Computed values

LuAcS$_{3}$ in No. 62, gap: HSE06, wavelength: 589, thickness: 500
functional: PBEsol with independent particles and HSE06's gap
spread of the onset of absorption between polarisations: 0.21 eV
absorption coefficient at 589 nm: 0.11 per μm
limiting solar efficiency of a film 500 nm thick: 5.4 %
electronic permittivity by independent particles: 7.26

Mg$_{7}$Mo$_{5}$Rh$_{8}$ in No. 123
functional: r²SCAN
share of sunlight that a flat surface absorbs: 34 %
plasmonic quality −ε1/ε2 at 633 nm: 0.41
reflectance at 633 nm: 62 %
transmittance of daylight through a film 10 nm thick: 24 %
contrast of the reflectance between polarisations at 633 nm: 3 points
ratio of the second-greatest to the greatest of the three principal plasma energies: 1

KLiZnS2 in I-4m2
functional: r²SCAN
electronic permittivity by r2SCAN: 4.09

Ca$_{2}$Ac$_{3}$Ni$_{2}$N$_{3}$ in No. 65
functional: r²SCAN
magnetic moment: 0.00 μB/atom